Computed values

Calculations on Ru_{In} in cubic In2O3 (indium site with S6 site symmetry, charge +2, 3 unpaired electrons) with PBEsol yield a distance from Ru to O (the 6 nearest O) of 1.98 Å and a stretching force constant between Ru and O (the 6 nearest O) of 6.8 eV/Å².